Computed values

According to DFT (r2SCAN), the Li₄Ca₃Si₂N₆ (010) surface (#12) has a valence band maximum below the vacuum level of 2.9 eV. At the DFT (r2SCAN) level, the Lu₆WO₁₂ (0001) surface (#148) shows a valence band maximum below the vacuum level of 6.1 eV. At the DFT (r2SCAN) level, the Cu₂TcI₆ (0001) surface (#148) shows a valence band maximum below the vacuum level of 5.6 eV. According to r2SCAN+rVV10, the RaSbO₂Br (130) surface (#63) has a valence band maximum below the vacuum level of 4.9 eV. At the r2SCAN+rVV10 level, the Sr₂Bi₂S₅ (0001) surface (#164) shows a valence band maximum below the vacuum level of 6.9 eV. According to DFT (r2SCAN), the BaLu₂Te₄ (100) surface (#62) has a valence band maximum below the vacuum level of 4.4 eV. At the r2SCAN+rVV10 level, the Sr₂P₄O₁₂·6H₂O (010) surface (#2) shows a valence band maximum below the vacuum level of 7.1 eV. At the r2SCAN+rVV10 level, the (101) surface of AgCd2AlS4 (I-42m) shows a valence band maximum below the vacuum level of 6.1 eV.